DFT results

Within r²SCAN+rVV10, Br4I2PaRb2 (space group I4/mmm) is found to have an electron density of states mass of 17 m_e, an effective density of conduction states at 300 K of 1.8e+21 per cm³, a distance to the next conduction band of its spin of 0.02 eV, a hole density of states mass of 22 m_e, an effective density of valence states at 300 K of 2.5e+21 per cm³ and a distance to the next valence band of its spin of 1.94 eV.
Within r²SCAN, Nb3Ta2Ti2 (space group C2/m) is found to have an interband ε2 (3 eV) of 16 and an interband ε2 (5 eV) of 16.
Within r²SCAN+U, FeIn2O6Ti (space group P1) is found to have a field gradient Vzz (Fe) of 16.8 ×10²¹ V/m², a field gradient's asymmetry (Fe) of 0.14, a field gradient Vzz (Ti) of 2.22 ×10²¹ V/m², a field gradient's asymmetry (Ti) of 0.47, a quadrupole coupling size (Ti) of 13.3 MHz and a highest NQR line (Ti) of 2.77 MHz.
C7H4Cl2N4 (space group P21/c) was studied in HSE06, where its theoretical least direct gap equals 4.35 eV and its theoretical band gap with spin-orbit coupling equals 4.04 eV.
Cl7In2Mn2Tl (space group C2/m) was studied in r²SCAN+U+rVV10, where its field gradient Vzz (Tl) equals 0.86 ×10²¹ V/m², its field gradient's asymmetry (Tl) equals 0.37, its field gradient Vzz (Mn) equals -0.98 ×10²¹ V/m², its field gradient's asymmetry (Mn) equals 0.04, its quadrupole coupling size (Mn) equals 7.84 MHz and its highest NQR line (Mn) equals 2.35 MHz.
Within r²SCAN, CuNaSTe2Zr (space group C2/m) is found to have an electrons per atom (filled shells, Cu 3d) of 9.7, a band centre from the Fermi level (filled shells, Cu 3d) of -3.18 eV, an electrons per atom (filled shells, Zr 4d) of 2.8, an electrons per atom (filled shells, Te 5s) of 1.8, a band centre from the Fermi level (filled shells, Te 5s) of -11.67 eV and an electrons per atom (filled shells, Te 5p) of 4.6.
Er7Ni2Te2 (space group Imm2) was studied in r²SCAN, where its states at the Fermi level equals 0.68 per eV per atom.
HfP5Y4 (space group I4/mmm) was studied in r²SCAN, where its resistivity times mean free path along worst axis equals 37.8 ×10⁻¹⁶ Ω m².
orthorhombic La3Ni2O7 (space group Cmcm) was studied in r²SCAN+U, where its states at the Fermi level per eV per atom of its element (La 5d) equals 0.009, its states at the Fermi level per eV per atom of its element (La 4f) equals 0.006, its states at the Fermi level per eV per atom of its element (Ni 3d) equals 0.21 and its states at the Fermi level per eV per atom of its element (O 2p) equals 0.14.
FrAcMnSe3 (space group Cmcm) was studied in r²SCAN+rVV10, where its band centre from the valence band top (filled shells, Se 4p) equals -1.64 eV.
Within r²SCAN, Ni3Te2 (space group R32) is found to have a mean Bader basin volume (Ni) of 13.2 Å³ and a mean Bader basin volume (Te) of 24.2 Å³.
K2Se (space group Pnma) was studied in HSE06, where its theoretical least direct gap equals 2.95 eV and its theoretical band gap with spin-orbit coupling equals 2.89 eV.
Tl8Pb (space group I4/mmm) was studied in r²SCAN, where its interband ε2 (3 eV) equals 6.7 and its interband ε2 (5 eV) equals 3.0.
Ca3MnO4 (space group C2/m) was studied in r²SCAN+U, where its theoretical least direct gap equals 3.48 eV.
YSc12Zr5 (space group C2/m) was studied in r²SCAN, where its magnetisation equals 0.081 T and its spin polarisation at Fermi level equals -4 %.
Within r²SCAN, Ir4ScSr (space group F-43m) is found to have a colour CIELAB (L*) of 88, a colour CIELAB (a*) of 2, a colour CIELAB (b*) of -2 and a colour CIELAB (C*) of 2.